Relaxed structures from a DFT study of N on S's site at the Zn core of the 30° Shockley partial in ZnS (F-43m)

They can include metastable forms and reference structures, such as a clean host or a free molecule. Learned potentials proposed many of the starting structures, and made any amorphous part.

The defect in the perfect supercell (NS287Zn288, charge -1), relaxed in r2SCAN:
576
Lattice="19.8046 -18.672 0 19.8046 18.672 0 0 0 15.2456" pbc="T T T"
S 19.801 -16.343 -0.001
Zn 22 -15.563 -0.001
S 15.404 -13.233 -0.001
S 22.007 -13.227 -0.001
Zn 17.602 -12.454 -0.001
Zn 24.208 -12.444 -0.001
S 11.003 -10.118 0
S 17.606 -10.117 0
S 24.212 -10.112 -0.001
Zn 13.204 -9.34 0
Zn 19.808 -9.337 -0.001
S 13.204 -7.004 0
S 19.808 -7.002 0
Zn 8.801 -6.226 0
Zn 15.406 -6.225 0
Zn 22.013 -6.223 -0.001
S 8.801 -3.891 0
S 15.406 -3.89 0
S 22.014 -3.889 0
Zn 4.391 -3.114 0
Zn 11.002 -3.112 0
Zn 17.609 -3.111 0
Zn 24.224 -3.115 -0.001
S 4.398 -0.779 0
S 11.002 -0.777 0
S 17.605 -0.776 0
S 24.21 -0.778 0
Zn 6.598 0.001 0
Zn 13.203 0.004 0
Zn 19.809 0 0
S 6.602 2.335 -0.001
S 13.202 2.337 -0.001
S 19.805 2.335 0
S 26.408 2.33 0
Zn 8.802 3.12 -0.001
Zn 15.402 3.122 0
Zn 22.008 3.111 0
Zn 28.616 3.095 -0.001
S 22.004 5.446 0.001
S 28.608 5.437 0.001
S 8.805 5.452 -0.001
S 15.4 5.454 -0.001
Zn 17.601 6.232 -0.001
Zn 24.207 6.221 0.001
Zn 30.808 6.215 0
S 17.6 8.562 -0.001
S 24.205 8.557 0.001
Zn 19.798 9.34 0
Zn 26.406 9.331 0.001
S 19.799 11.672 -0.001
S 26.406 11.667 0
Zn 21.996 12.448 0
Zn 15.37 12.471 -0.001
S 21.997 14.782 -0.001
S 31.892 -3.878 1.841
Zn 18.7 -15.565 1.905
S 18.706 -13.227 1.905
S 25.307 -13.226 1.905
Zn 14.303 -12.456 1.904
Zn 20.906 -12.448 1.905
S 14.304 -10.118 1.905
S 20.909 -10.113 1.905
S 27.509 -10.112 1.905
Zn 16.505 -9.339 1.905
Zn 23.112 -9.332 1.904
Zn 29.711 -9.318 1.901
S 9.902 -7.004 1.906
S 16.506 -7.003 1.905
S 23.113 -6.999 1.905
S 29.711 -6.995 1.9
Zn 12.103 -6.226 1.906
Zn 18.709 -6.223 1.905
Zn 25.321 -6.218 1.9
Zn 31.92 -6.199 1.883
S 5.497 -3.892 1.906
S 12.103 -3.891 1.906
S 18.709 -3.888 1.906
S 25.335 -3.886 1.898
Zn 7.697 -3.113 1.906
Zn 14.305 -3.111 1.906
Zn 20.915 -3.112 1.905
Zn 27.562 -3.124 1.866
Zn 34.09 -3.132 1.884
S 1.094 -0.78 1.904
S 7.7 -0.778 1.905
S 14.304 -0.776 1.906
S 20.908 -0.777 1.906
S 27.517 -0.785 1.899
S 34.103 -0.784 1.899
Zn 3.292 -0.003 1.905
Zn 9.901 0.003 1.905
Zn 16.505 0.004 1.906
Zn 23.114 -0.003 1.905
Zn 29.736 -0.049 1.867
Zn 36.293 -0.01 1.901
S 3.299 2.333 1.905
S 9.902 2.336 1.905
S 16.502 2.338 1.905
S 23.107 2.333 1.907
S 29.713 2.305 1.898
S 36.308 2.331 1.905
Zn 5.499 3.113 1.905
Zn 12.102 3.122 1.904
Zn 18.705 3.115 1.906
Zn 25.312 3.105 1.905
Zn 31.907 3.096 1.9
S 18.702 5.448 1.906
S 25.306 5.443 1.907
S 31.908 5.437 1.905
S 12.101 5.453 1.903
Zn 7.704 6.231 1.904
Zn 14.298 6.249 1.9
Zn 20.903 6.226 1.906
Zn 27.51 6.215 1.906
S 14.29 8.58 1.89
S 20.902 8.559 1.906
S 27.507 8.553 1.907
Zn 16.492 9.349 1.901
Zn 23.102 9.335 1.906
Zn 29.707 9.331 1.906
S 16.494 11.678 1.899
S 23.102 11.67 1.906
Zn 25.302 12.445 1.906
Zn 18.689 12.454 1.902
S 18.68 14.787 1.891
Zn 20.88 15.557 1.9
S 19.804 -16.339 3.811
Zn 22.003 -15.561 3.811
S 15.405 -13.228 3.811
S 22.006 -13.226 3.811
Zn 17.604 -12.451 3.811
Zn 24.207 -12.446 3.811
S 11.003 -10.119 3.811
S 17.607 -10.114 3.811
S 24.208 -10.113 3.811
Zn 13.204 -9.34 3.811
Zn 19.809 -9.335 3.811
Zn 26.411 -9.331 3.81
S 13.205 -7.004 3.811
S 19.81 -7 3.811
S 26.411 -7.001 3.81
Zn 8.8 -6.227 3.812
Zn 15.406 -6.224 3.811
Zn 22.014 -6.222 3.81
Zn 28.619 -6.222 3.802
S 8.8 -3.892 3.812
S 15.407 -3.889 3.812
S 22.019 -3.888 3.809
S 28.616 -3.891 3.805
S 35.198 -3.886 3.807
Zn 4.39 -3.114 3.81
Zn 11.001 -3.112 3.811
Zn 17.61 -3.11 3.812
Zn 24.231 -3.116 3.803
Zn 30.826 -3.125 3.767
S 4.397 -0.78 3.811
S 11.002 -0.778 3.811
S 17.605 -0.775 3.812
S 24.214 -0.78 3.81
S 30.811 -0.786 3.806
S 37.405 -0.778 3.81
Zn 6.597 -0.001 3.811
Zn 13.202 0.004 3.811
Zn 19.81 0.001 3.812
Zn 26.423 -0.012 3.805
Zn 33.01 -0.012 3.802
Zn 39.601 -0.003 3.811
S 6.601 2.333 3.811
S 13.201 2.337 3.81
S 19.805 2.336 3.812
S 26.411 2.327 3.81
S 33.008 2.33 3.811
Zn 8.801 3.115 3.811
Zn 15.401 3.123 3.81
Zn 22.009 3.111 3.812
Zn 28.619 3.09 3.803
Zn 35.206 3.105 3.81
S 8.802 5.447 3.811
S 22.004 5.446 3.813
S 28.61 5.432 3.809
S 15.397 5.456 3.807
Zn 11.002 6.233 3.81
Zn 17.599 6.232 3.81
Zn 24.207 6.22 3.812
Zn 30.809 6.215 3.81
S 11.001 8.562 3.81
S 17.597 8.563 3.809
S 24.204 8.556 3.813
Zn 19.796 9.341 3.81
Zn 26.406 9.33 3.813
Zn 13.201 9.352 3.805
S 13.196 11.68 3.807
S 19.797 11.674 3.809
S 26.405 11.666 3.812
Zn 21.996 12.449 3.811
Zn 15.394 12.454 3.807
S 21.994 14.783 3.808
Zn 17.589 15.557 3.807
Zn 18.701 -15.563 5.717
S 18.706 -13.226 5.717
S 25.307 -13.226 5.717
Zn 14.304 -12.453 5.717
Zn 20.906 -12.448 5.717
S 14.305 -10.116 5.717
S 20.907 -10.113 5.717
S 27.508 -10.113 5.717
Zn 16.506 -9.337 5.717
Zn 23.11 -9.334 5.717
Zn 29.711 -9.327 5.716
S 9.902 -7.005 5.717
S 16.508 -7.001 5.717
S 23.11 -7 5.717
S 29.707 -6.999 5.717
Zn 12.103 -6.226 5.717
Zn 18.71 -6.222 5.717
Zn 25.317 -6.222 5.717
Zn 31.909 -6.212 5.717
S 5.494 -3.891 5.717
S 12.103 -3.891 5.717
S 18.713 -3.888 5.717
S 25.318 -3.889 5.717
S 31.897 -3.882 5.718
Zn 7.695 -3.114 5.717
Zn 14.305 -3.11 5.717
Zn 20.92 -3.113 5.716
Zn 27.528 -3.119 5.717
Zn 34.098 -3.117 5.717
S 1.097 -0.778 5.717
S 7.699 -0.779 5.717
S 14.303 -0.776 5.717
S 20.911 -0.778 5.717
S 27.513 -0.783 5.717
S 34.106 -0.778 5.717
Zn 3.295 -0.002 5.717
Zn 9.9 0.001 5.717
Zn 16.504 0.007 5.717
Zn 23.117 -0.005 5.717
Zn 29.721 -0.018 5.717
Zn 36.302 -0.006 5.717
S 3.301 2.333 5.717
S 9.901 2.334 5.717
S 16.5 2.341 5.717
S 23.109 2.332 5.717
S 29.711 2.323 5.717
S 36.308 2.333 5.717
Zn 5.5 3.113 5.717
Zn 12.101 3.118 5.717
Zn 18.703 3.117 5.717
Zn 25.315 3.103 5.717
Zn 31.91 3.102 5.717
S 12.101 5.449 5.717
S 18.7 5.45 5.717
S 25.308 5.441 5.717
S 31.909 5.441 5.717
Zn 7.703 6.229 5.717
Zn 14.3 6.236 5.717
Zn 20.902 6.227 5.717
Zn 27.512 6.21 5.717
S 27.508 8.549 5.717
S 14.297 8.566 5.717
S 20.899 8.561 5.717
Zn 16.497 9.344 5.717
Zn 23.1 9.336 5.717
Zn 29.707 9.33 5.717
S 16.497 11.675 5.717
S 23.1 11.671 5.717
Zn 25.301 12.446 5.717
Zn 18.694 12.451 5.717
S 18.695 14.785 5.718
Zn 20.893 15.558 5.717
S 19.804 -16.339 7.623
Zn 22.003 -15.561 7.623
S 15.405 -13.228 7.623
S 22.006 -13.226 7.623
Zn 17.604 -12.451 7.623
Zn 24.207 -12.446 7.623
S 11.003 -10.119 7.623
S 17.607 -10.114 7.623
S 24.208 -10.113 7.623
Zn 13.204 -9.34 7.624
Zn 19.809 -9.335 7.624
Zn 26.412 -9.331 7.624
S 13.205 -7.004 7.623
S 19.81 -7 7.623
S 26.411 -7 7.623
Zn 8.8 -6.227 7.623
Zn 15.406 -6.224 7.623
Zn 22.015 -6.222 7.624
Zn 28.619 -6.222 7.632
S 8.8 -3.892 7.622
S 15.407 -3.889 7.622
S 22.019 -3.888 7.624
S 28.616 -3.891 7.629
S 35.197 -3.886 7.628
Zn 4.39 -3.114 7.625
Zn 11.001 -3.112 7.623
Zn 17.61 -3.11 7.621
Zn 24.23 -3.116 7.631
S 4.397 -0.78 7.624
S 11.002 -0.778 7.623
S 17.605 -0.775 7.622
S 24.214 -0.78 7.624
S 30.811 -0.786 7.629
S 37.405 -0.778 7.624
Zn 6.597 -0.001 7.623
Zn 13.202 0.004 7.623
Zn 19.809 0.001 7.622
Zn 26.423 -0.012 7.63
Zn 33.01 -0.012 7.632
Zn 39.601 -0.003 7.624
S 6.601 2.333 7.623
S 13.201 2.337 7.623
S 19.805 2.336 7.622
S 26.411 2.327 7.625
S 33.008 2.33 7.624
Zn 8.801 3.115 7.623
Zn 15.401 3.123 7.624
Zn 22.009 3.111 7.622
Zn 28.619 3.09 7.631
Zn 35.206 3.105 7.625
S 8.802 5.447 7.623
S 22.004 5.446 7.622
S 28.61 5.432 7.625
S 15.397 5.456 7.627
Zn 11.002 6.233 7.624
Zn 17.599 6.232 7.624
Zn 24.207 6.22 7.622
Zn 30.809 6.215 7.624
S 11.001 8.562 7.624
S 17.597 8.563 7.625
S 24.204 8.556 7.622
Zn 19.797 9.341 7.624
Zn 26.406 9.33 7.622
Zn 13.201 9.352 7.628
S 13.196 11.68 7.628
S 19.797 11.674 7.626
S 26.405 11.667 7.622
Zn 21.996 12.449 7.624
Zn 15.395 12.455 7.627
S 21.994 14.783 7.628
Zn 17.589 15.557 7.628
Zn 30.827 -3.125 7.668
Zn 18.7 -15.565 9.529
S 18.706 -13.227 9.529
S 25.307 -13.226 9.529
Zn 14.303 -12.456 9.53
Zn 20.906 -12.448 9.529
S 14.304 -10.118 9.529
S 20.909 -10.113 9.529
S 27.509 -10.111 9.529
Zn 16.505 -9.339 9.529
Zn 23.112 -9.332 9.53
Zn 29.711 -9.318 9.532
S 9.902 -7.004 9.528
S 16.506 -7.003 9.528
S 23.114 -6.999 9.529
S 29.711 -6.995 9.535
Zn 12.103 -6.226 9.528
Zn 18.709 -6.223 9.528
Zn 25.321 -6.218 9.534
S 5.497 -3.892 9.529
S 12.104 -3.891 9.528
S 18.709 -3.888 9.528
S 25.335 -3.886 9.536
Zn 7.697 -3.113 9.529
Zn 14.305 -3.111 9.528
Zn 20.915 -3.112 9.528
S 1.094 -0.78 9.531
S 7.7 -0.778 9.529
S 14.304 -0.776 9.528
S 20.908 -0.777 9.528
S 27.517 -0.785 9.536
S 34.103 -0.784 9.534
Zn 3.292 -0.003 9.53
Zn 9.901 0.003 9.529
Zn 16.505 0.004 9.528
Zn 23.114 -0.003 9.529
Zn 36.294 -0.01 9.532
S 3.299 2.333 9.529
S 9.902 2.336 9.529
S 16.502 2.338 9.528
S 23.107 2.333 9.528
S 29.713 2.305 9.536
S 36.308 2.331 9.529
Zn 5.499 3.113 9.529
Zn 12.102 3.122 9.53
Zn 18.705 3.115 9.528
Zn 25.312 3.105 9.529
Zn 31.907 3.096 9.534
S 18.702 5.448 9.528
S 25.306 5.443 9.528
S 31.908 5.438 9.529
S 12.101 5.453 9.531
Zn 7.704 6.231 9.529
Zn 14.298 6.249 9.534
Zn 20.903 6.226 9.528
Zn 27.51 6.215 9.528
S 14.29 8.581 9.544
S 20.902 8.559 9.528
S 27.507 8.553 9.528
Zn 16.492 9.349 9.533
Zn 23.102 9.335 9.528
Zn 29.707 9.331 9.529
S 16.494 11.677 9.535
S 23.102 11.67 9.529
Zn 25.302 12.445 9.528
Zn 18.689 12.454 9.533
S 18.679 14.786 9.544
Zn 20.88 15.557 9.535
Zn 31.92 -6.199 9.551
S 31.893 -3.879 9.595
Zn 27.562 -3.123 9.567
Zn 34.09 -3.132 9.551
Zn 29.737 -0.049 9.568
S 19.801 -16.343 11.435
Zn 22 -15.563 11.435
S 15.404 -13.233 11.435
S 22.007 -13.227 11.434
Zn 17.602 -12.454 11.435
Zn 24.208 -12.444 11.435
S 11.003 -10.118 11.434
S 17.606 -10.117 11.435
S 24.212 -10.112 11.435
Zn 13.204 -9.34 11.435
Zn 19.808 -9.337 11.435
Zn 26.417 -9.326 11.438
S 13.204 -7.004 11.434
S 19.809 -7.002 11.434
S 26.418 -6.997 11.436
Zn 8.801 -6.226 11.434
Zn 15.406 -6.225 11.434
Zn 22.013 -6.223 11.434
S 8.801 -3.891 11.434
S 15.406 -3.89 11.434
S 22.014 -3.889 11.433
Zn 4.391 -3.114 11.435
Zn 11.002 -3.112 11.434
Zn 17.609 -3.111 11.434
Zn 24.224 -3.115 11.435
S 4.399 -0.779 11.435
S 11.002 -0.777 11.434
S 17.605 -0.776 11.434
S 24.21 -0.778 11.434
S 37.396 -0.784 11.437
Zn 6.598 0.001 11.435
Zn 13.203 0.004 11.434
Zn 19.809 0 11.434
Zn 26.421 -0.011 11.442
Zn 39.591 -0.008 11.437
S 6.602 2.335 11.434
S 13.203 2.337 11.434
S 19.805 2.335 11.434
S 26.408 2.33 11.434
S 33.007 2.321 11.436
Zn 8.802 3.12 11.435
Zn 15.402 3.122 11.434
Zn 22.008 3.111 11.434
Zn 28.615 3.096 11.435
Zn 35.202 3.097 11.439
S 22.005 5.446 11.434
S 28.608 5.437 11.434
S 8.805 5.452 11.435
S 15.4 5.454 11.435
Zn 11.004 6.245 11.437
Zn 17.601 6.232 11.435
Zn 24.207 6.221 11.434
Zn 30.808 6.215 11.435
S 11.003 8.572 11.437
S 17.6 8.562 11.435
S 24.205 8.557 11.434
Zn 19.798 9.34 11.434
Zn 26.406 9.331 11.434
S 19.8 11.672 11.435
S 26.406 11.667 11.434
Zn 21.997 12.448 11.435
Zn 15.37 12.471 11.435
S 21.997 14.782 11.436
Zn 28.626 -6.202 11.458
S 28.678 -3.881 11.459
S 35.148 -3.88 11.48
S 30.822 -0.847 11.46
Zn 32.994 -0.026 11.458
Zn 13.19 9.403 11.453
S 13.174 11.723 11.48
Zn 17.537 15.55 11.454
Zn 30.991 -3.242 11.746
Zn 18.688 -15.576 13.34
S 18.702 -13.236 13.34
S 25.313 -13.22 13.34
Zn 14.303 -12.456 13.34
Zn 20.902 -12.452 13.34
S 14.305 -10.117 13.34
S 20.907 -10.117 13.34
S 27.527 -10.095 13.34
Zn 16.505 -9.339 13.34
Zn 23.11 -9.335 13.34
Zn 29.731 -9.27 13.339
S 9.903 -7.004 13.34
S 16.506 -7.003 13.34
S 23.11 -7.002 13.34
S 29.76 -6.95 13.34
Zn 12.103 -6.226 13.34
Zn 18.709 -6.224 13.34
Zn 25.318 -6.22 13.339
Zn 31.906 -5.839 13.339
S 5.498 -3.891 13.34
S 12.104 -3.891 13.34
S 18.709 -3.889 13.34
S 25.319 -3.888 13.34
N 31.907 -3.89 13.341
Zn 33.745 -3.241 13.34
Zn 7.698 -3.112 13.34
Zn 14.305 -3.111 13.34
Zn 20.915 -3.112 13.339
Zn 27.542 -3.133 13.34
S 1.095 -0.779 13.34
S 7.701 -0.778 13.34
S 14.304 -0.777 13.34
S 20.907 -0.778 13.34
S 27.516 -0.785 13.34
S 34.078 -0.847 13.34
Zn 3.293 -0.001 13.34
Zn 9.901 0.003 13.34
Zn 16.505 0.004 13.34
Zn 23.113 -0.003 13.34
Zn 29.738 -0.026 13.34
Zn 36.256 -0.045 13.34
S 3.302 2.335 13.34
S 9.903 2.336 13.34
S 16.503 2.338 13.34
S 23.106 2.333 13.34
S 29.71 2.321 13.34
S 36.298 2.308 13.34
Zn 5.501 3.118 13.34
Zn 12.102 3.122 13.34
Zn 18.705 3.115 13.34
Zn 25.312 3.106 13.34
Zn 31.908 3.098 13.34
S 18.703 5.448 13.34
S 25.306 5.444 13.34
S 31.908 5.44 13.34
S 12.102 5.453 13.34
Zn 7.71 6.245 13.339
Zn 14.299 6.246 13.34
Zn 20.904 6.226 13.34
Zn 27.51 6.215 13.34
S 14.298 8.574 13.339
S 20.903 8.559 13.34
S 27.507 8.553 13.34
Zn 23.102 9.335 13.34
Zn 29.707 9.331 13.34
Zn 16.495 9.354 13.34
S 16.493 11.678 13.34
S 23.103 11.67 13.34
Zn 25.302 12.446 13.34
Zn 18.685 12.45 13.34
S 18.689 14.782 13.34
Zn 20.884 15.557 13.34
Zn 30.99 -3.242 14.934
Zn 26.417 -9.326 15.241
S 26.417 -6.997 15.243
Zn 28.625 -6.203 15.223
S 28.677 -3.882 15.221
S 35.149 -3.88 15.201
S 30.822 -0.847 15.221
S 37.396 -0.784 15.243
Zn 26.422 -0.011 15.239
Zn 32.993 -0.026 15.222
Zn 39.591 -0.008 15.244
S 33.007 2.321 15.244
Zn 35.202 3.097 15.241
Zn 11.004 6.245 15.243
S 11.003 8.572 15.242
Zn 13.19 9.403 15.226
S 13.173 11.723 15.2
Zn 17.537 15.55 15.227
